r2SCAN, against HSE06's band edges run on Li2 Nb1 O6 Ta1 [R3], nitrogen replacing oxygen finished: defect capture barrier E_b (classical) = 0.70 eV, peak position of the acceptor luminescence band = 1.87 eV
r2SCAN, against HSE06's band edges run on bixbyite In2O3 [Ia-3], N on O's site finished: defect capture barrier E_b (classical) = 0.51 eV, peak position of the acceptor luminescence band = 1.25 eV
r2SCAN, against HSE06's band edges run on Li3 Pa1 S4 [P2/c], phosphorus replacing sulfur finished: defect capture barrier E_b (classical) = 0.41 eV, peak position of the acceptor luminescence band = 0.91 eV
r2SCAN, against HSE06's band edges run on La1 O9 V3 [P21/m], nitrogen replacing oxygen finished: defect capture barrier E_b (classical) = 0.63 eV, peak position of the acceptor luminescence band = 1.52 eV
r2SCAN+rVV10, against HSE06's band edges run on In3AlAs4 [P-43m], Ge on As's site finished: defect capture barrier E_b (classical) = 0.76 eV, peak position of the acceptor luminescence band = 0.70 eV